First-principles data

| compound | symmetry | case | functional | average nearest-neighbor distance [Å] | height difference Δz between the highest and lowest atoms [Å] | average spacing between adjacent layers [Å] |
|---|---|---|---|---|---|---|
| Mo2S2SeTe | C2/m | sheet, 2 layers | HSE06+D3 | 2.451 | 10.44 | 6.960 |